Calculated properties

splitting of the silicon model compound Si(OH)3-SiH3 at the Si-Si bond by the F⁻ anion in water, 3 additional explicit water molecules, 1 M etchant, associative mechanism / ωB97M-V/SMD//B3LYP-D4 (remark: this method missed its lab check) / Gibbs free energy of the reactant complex relative to the separated reactants at 25 °C: 13.2 kJ/mol / activation free energy from the separated reactants to the first transition state (Si–F bond formation) at 25 °C: 40.2 kJ/mol / relative free energy ΔG of the adduct IM1 at 25 °C (separated reactants taken as zero): 27.3 kJ/mol / ΔG(separated reactants → TS2) for Si–Si bond cleavage at 25 °C: 46.8 kJ/mol / Gibbs free energy of the second intermediate (bond cleaved, new group on the central atom) relative to the separated reactants at 25 °C: 19.0 kJ/mol / ΔG(separated reactants → H-transfer TS3) at 25 °C: 22.2 kJ/mol
removal of the CH3NC(CH3)NCH2 ligand from adsorbed Ni(CH3NC(CH3)NCH2) on Ni(111) to form Ni* + CH3NC(CH3)NCH2* / r²SCAN+rVV10//rev-vdW-DF2 (remark: this method puts whole depositions too far uphill) / reaction energy relative to isolated adsorbed species, without coadsorbate interactions: 0.16 eV
TiN(111) with θ(O) = 1 at the next N sites and θ(H) = 1/3 on top of the O, HfCl4 adsorbed on a full inhibitor layer of trimethoxy(propyl)silane (bound by Si(nPr)(OMe)3 + H* → SiC5H13O2* + CH4O; 1.8 per nm²), less one molecule per cell,, lateral cell area 1.62 nm², under 10 Pa of gas / transition-state theory on rev-vdW-DF2//r²SCAN+rVV10 (remark: not checked against measurements; with estimated vibrations) / log10 of the equilibrium fractional coverage by the intact molecule at 250 °C, ignoring reactions: -1.3
dissociation of adsorbed cyclo[C(CH2CH3)(SiI)CHCHCHCH] into adsorbed EtCp and SiI on the Si-terminated (111) surface of CoSi2 / r²SCAN+rVV10//rev-vdW-DF2 (remark: the same calculation in rev-vdW-DF2 missed its lab check) / activation energy from the adsorbed reactant: 1.02 eV
F⁻-mediated splitting of SiH2(GeH3)-GeH3 (SiGe model cluster) at its Si–Ge bond under aqueous conditions, 3 additional explicit water molecules, 1 M etchant, associative mechanism / DLPNO-CCSD(T)/CBS//B3LYP-D4 plus ωB97M-V/SMD solvation (remark: this method missed its lab check) / product-complex free energy at 25 °C, referenced to the free reactants: -6.2 kJ/mol
single interstitial Pd atom in a-W2N, relaxed from the largest voids, site-averaged / DFT (r2SCAN) (remark: not checked against measurements; a learned potential made the glass) / solution energy referenced to bulk Pd: 0.36 eV
clean Si(001)-(2×1) surface, reaction Si2Cl6(g) → Si2Cl5* + Cl* (dissociative adsorption; the two halves go to the two atoms of one dimer) at whichever two nearby dimer atoms give the lowest path (bare Si and bare Si), 2.36 nm² simulation cell / transition-state theory on rev-vdW-DF2//r²SCAN+rVV10 (remark: r2SCAN+rVV10 missed its lab check on barriers; a lower path may exist) / log10 of the rate constant in s⁻¹ from the adsorbed state at 800 °C: 10.4 / log10 of the rate constant in s⁻¹ from the adsorbed state at 1000 °C: 10.7
loss of neutral NH2 from MoF4(NH2)⁻ to form MoF4⁻ in the gas phase / ωB97M-V//ωB97X-D3(BJ) (remark: not checked against measurements) / energy change on dissociation at 0 K: 3.07 eV